First-principles data

Sn2CGe (space group #160) was studied in PET-MAD-S 1.6 (machine-learned potential), where its second-order elastic constant C44 equals 30.67 GPa. GaAl3As3Bi (space group #160) was studied in DFT-PBEsol, where its lowest zone-center optical phonon frequency (negative if imaginary) equals 32.43 cm-1.